RPBE predicts that Co/Rh(111) (single adatom, 3% biaxial compression) (remark: not checked against measurements) has a hopping diffusion barrier in the easiest direction of 0.127 eV.
r2SCAN+rVV10 gives a single F adatom on Pt(100) (remark: this method missed its lab check on barriers; a lower route may have been missed) a hopping diffusion barrier in the easiest direction of 0.269 eV.
r2SCAN+rVV10 predicts that a single Co adatom on Cu(100) with a quarter monolayer of O (remark: not checked against measurements; the added element's arrangement is assumed) has a hopping diffusion barrier in the easiest direction of 1.112 eV.